DFT results

Task: estimate the ωB97M-V/SMD//B3LYP-D4 with no outer waters result for the aqueous species Ga(C2H4N4)(H2O)5³⁺ (octahedral, singlet, ligand bound by 1 ring N, protonated at ring N; ligand, in any protonation state: 3-amino-1,2,4-triazole).
Answer: HOMO energy -9.480 eV, lowest virtual orbital energy ε_L (possibly a diffuse state) 0.147 eV, continuum solvation energy -1883.4 kJ mol⁻¹ and dipole moment about the center of mass 17.07 D

Q: What does ωB97M-V/SMD//B3LYP-D4 with no outer waters give for [Ni(C6H5O3)(H2O)4]+ (solvent: water) (octahedral, triplet, ligand bound by 1 carbonyl O and 1 phenolic O; ligand, in any protonation state: maltolate)?
A: The HOMO energy is -8.096 eV, the lowest virtual orbital energy ε_L (possibly a diffuse state) is 0.510 eV, the continuum solvation energy is -285.5 kJ mol⁻¹ and the dipole moment about the center of mass is 6.33 D.

Q: What does ωB97M-V/SMD//B3LYP-D4 with no outer waters give for [Ru(C6H6O7)(H2O)4]+ (solvent: water) (octahedral, doublet, ligand bound by 1 alcohol O and 1 carboxyl O, protonated at carboxyl O ×2; ligand, in any protonation state: citrate)?
A: The HOMO energy is -9.114 eV, the lowest virtual orbital energy ε_L (possibly a diffuse state) is -0.525 eV, the continuum solvation energy is -402.1 kJ mol⁻¹ and the dipole moment about the center of mass is 17.65 D.

Q: What does ωB97M-V/SMD//B3LYP-D4 with no outer waters give for [MoO3(C6H5O)]⁻ in aqueous solution (tetrahedral, singlet, ligand bound by 1 phenolic O; ligand, in any protonation state: phenolate)?
A: The HOMO energy is -8.607 eV, the lowest virtual orbital energy ε_L (possibly a diffuse state) is 0.877 eV, the continuum solvation energy is -253.3 kJ mol⁻¹ and the dipole moment about the center of mass is 10.56 D.

Task: estimate the ωB97M-V/SMD//B3LYP-D4 with no outer waters result for aqueous-phase [Ni(CH5N)(H2O)5]2+ (octahedral, triplet, ligand bound by 1 amine N; ligand, in any protonation state: methylamine).
Answer: HOMO energy -10.155 eV, lowest virtual orbital energy ε_L (possibly a diffuse state) 0.430 eV, continuum solvation energy -880.6 kJ mol⁻¹ and dipole moment about the center of mass 2.52 D

Q: What does ωB97M-V/SMD//B3LYP-D4 with no outer waters give for [Ni(NO3)(H2O)5]+ (solvent: water) (octahedral, triplet, ligand bound by 1 O; ligand, in any protonation state: nitrate)?
A: The HOMO energy is -10.445 eV, the lowest virtual orbital energy ε_L (possibly a diffuse state) is 0.474 eV, the continuum solvation energy is -369.9 kJ mol⁻¹ and the dipole moment about the center of mass is 14.17 D.

Task: estimate the ωB97M-V/SMD//B3LYP-D4 with no outer waters result for aqueous-phase [Zn(C3H4N2)2(H2O)4]2+ (octahedral, singlet, ligand bound by 2 ring N, protonated at ring N ×2; ligand, in any protonation state: pyrazole).
Answer: HOMO energy -9.888 eV, lowest virtual orbital energy ε_L (possibly a diffuse state) 0.332 eV, continuum solvation energy -780.9 kJ mol⁻¹ and dipole moment about the center of mass 12.87 D

Q: What does ωB97M-V/SMD//B3LYP-D4 with no outer waters give for [MnF4(H2O)2]⁻ in aqueous solution (high-spin octahedral, S = 2)?
A: The HOMO energy is -10.267 eV, the lowest virtual orbital energy ε_L (possibly a diffuse state) is 0.084 eV, the continuum solvation energy is -340.7 kJ mol⁻¹ and the dipole moment about the center of mass is 2.10 D.

Task: estimate the ωB97M-V/SMD//B3LYP-D4 with no outer waters result for aqueous [VOF2(H2O)3]⁺ (distorted octahedral, singlet).
Answer: HOMO energy -12.644 eV, lowest virtual orbital energy ε_L (possibly a diffuse state) -1.996 eV, continuum solvation energy -405.7 kJ mol⁻¹ and dipole moment about the center of mass 15.43 D

Task: estimate the ωB97M-V/SMD//B3LYP-D4 with no outer waters result for [ReO3(OH)(H2O)] (solvent: water) (distorted trigonal bipyramidal, singlet).
Answer: HOMO energy -11.343 eV, lowest virtual orbital energy ε_L (possibly a diffuse state) -0.526 eV, continuum solvation energy -92.4 kJ mol⁻¹ and electric dipole moment (μ) 5.49 D

Q: What does ωB97M-V/SMD//B3LYP-D4 with no outer waters give for [RuF2(OH)3(H2O)]⁻ in aqueous solution (octahedrally coordinated, triplet spin state)?
A: The HOMO energy is -9.230 eV, the lowest virtual orbital energy ε_L (possibly a diffuse state) is -0.481 eV, the continuum solvation energy is -338.6 kJ mol⁻¹ and the dipole moment about the center of mass is 7.25 D.

Task: estimate the ωB97M-V/SMD//B3LYP-D4 with no outer waters result for [In(C2H3O2)(OH)(H2O)4]+ (solvent: water) (octahedral, singlet, ligand bound by 1 carboxyl O; ligand, in any protonation state: acetate).
Answer: HOMO energy -10.586 eV, lowest virtual orbital energy ε_L (possibly a diffuse state) 0.107 eV, continuum solvation energy -415.1 kJ mol⁻¹ and dipole moment about the center of mass 14.49 D

Q: What does ωB97M-V/SMD//B3LYP-D4 with no outer waters give for [Fe(OH)2(H2O)3] (solvent: water) (distorted trigonal bipyramidal, quintet)?
A: The HOMO energy is -8.006 eV, the lowest virtual orbital energy ε_L (possibly a diffuse state) is 0.570 eV, the continuum solvation energy is -196.0 kJ mol⁻¹ and the electric dipole moment (μ) is 7.54 D.

Q: What does ωB97M-V/SMD//B3LYP-D4 with no outer waters give for [MoCl(OH)2(H2O)3] (solvent: water) (quartet state, octahedral geometry)?
A: The HOMO energy is -7.550 eV, the lowest virtual orbital energy ε_L (possibly a diffuse state) is 0.486 eV, the continuum solvation energy is -269.9 kJ mol⁻¹ and the electric dipole moment (μ) is 20.46 D.

Task: estimate the ωB97M-V/SMD//B3LYP-D4 with no outer waters result for [Sn(C3H2O4)(OH)2(H2O)2] (solvent: water) (octahedral, singlet, ligand bound by 2 carboxyl O; ligand, in any protonation state: malonate).
Answer: HOMO energy -10.279 eV, lowest virtual orbital energy ε_L (possibly a diffuse state) 0.169 eV, continuum solvation energy -228.0 kJ mol⁻¹ and electric dipole moment (μ) 18.04 D

Q: What does ωB97M-V/SMD//B3LYP-D4 with no outer waters give for the aqueous species In(NH3)5(H2O)³⁺ (octahedral, spin multiplicity 1)?
A: The HOMO energy is -11.372 eV, the lowest virtual orbital energy ε_L (possibly a diffuse state) is 0.032 eV, the continuum solvation energy is -1777.4 kJ mol⁻¹ and the dipole moment about the center of mass is 1.95 D.

Task: estimate the ωB97M-V/SMD//B3LYP-D4 with no outer waters result for aqueous [CoCl3(OH)(H2O)2]⁻ (octahedral, singlet) (remark: a closed shell was kept, though an open one is lower).
Answer: HOMO energy -9.377 eV, lowest virtual orbital energy ε_L (possibly a diffuse state) -0.243 eV, continuum solvation energy -267.9 kJ mol⁻¹ and dipole moment about the center of mass 7.13 D

Q: What does ωB97M-V/SMD//B3LYP-D4 with no outer waters give for [OsO4(OH)]⁻ in aqueous solution (trigonal bipyramidal, spin multiplicity 1)?
A: The HOMO energy is -9.968 eV, the lowest virtual orbital energy ε_L (possibly a diffuse state) is -1.489 eV, the continuum solvation energy is -256.0 kJ mol⁻¹ and the dipole moment about the center of mass is 3.24 D.

Task: estimate the ωB97M-V/SMD//B3LYP-D4 with no outer waters result for [SeO3(OH)]⁻ in aqueous solution (tetrahedral geometry, singlet state).
Answer: HOMO energy -10.586 eV, lowest virtual orbital energy ε_L (possibly a diffuse state) 0.644 eV, continuum solvation energy -289.8 kJ mol⁻¹ and dipole moment about the center of mass 4.32 D

Task: estimate the ωB97M-V/SMD//B3LYP-D4 with no outer waters result for aqueous [Ru(C4H3O6)(H2O)3] (octahedral, doublet, ligand bound by 1 alcohol O and 2 carboxyl O, protonated at alcohol O; ligand, in any protonation state: L-tartrate).
Answer: HOMO energy -8.967 eV, lowest virtual orbital energy ε_L (possibly a diffuse state) -0.481 eV, continuum solvation energy -303.0 kJ mol⁻¹ and electric dipole moment (μ) 25.60 D

Task: estimate the ωB97M-V/SMD//B3LYP-D4 with no outer waters result for aqueous [Ba(H2PO4)(H2O)8]⁺ (tricapped trigonal prismatic, singlet, ligand bound by 1 phosphoryl O, protonated at phosphoryl O ×2; ligand, in any protonation state: phosphate).
Answer: HOMO energy -10.726 eV, lowest virtual orbital energy ε_L (possibly a diffuse state) 0.268 eV, continuum solvation energy -374.5 kJ mol⁻¹ and dipole moment about the center of mass 16.57 D

Task: estimate the ωB97M-V/SMD//B3LYP-D4 with no outer waters result for aqueous C3H5NO3²⁻ (singlet; ligand, in any protonation state: L-serinate).
Answer: HOMO energy -7.939 eV, lowest virtual orbital energy ε_L (possibly a diffuse state) 1.280 eV, continuum solvation energy -908.3 kJ mol⁻¹ and dipole moment about the center of mass 3.19 D

Task: estimate the ωB97M-V/SMD//B3LYP-D4 with no outer waters result for aqueous [Hf(H2NSO3)(OH)3(H2O)2] (distorted octahedral, singlet, ligand bound by 1 sulfuryl O; ligand, in any protonation state: sulfamate).
Answer: HOMO energy -10.872 eV, lowest virtual orbital energy ε_L (possibly a diffuse state) 0.592 eV, continuum solvation energy -190.2 kJ mol⁻¹ and electric dipole moment (μ) 14.32 D

Task: estimate the ωB97M-V/SMD//B3LYP-D4 with no outer waters result for the C4H5O5⁻ anion in water (singlet, closed by a hydrogen bond from an acidic OH to another of its oxygens, protonated at alcohol O and carboxyl O; ligand, in any protonation state: L-malate).
Answer: HOMO energy -9.997 eV, lowest virtual orbital energy ε_L (possibly a diffuse state) 1.017 eV, continuum solvation energy -231.7 kJ mol⁻¹ and dipole moment about the center of mass 2.91 D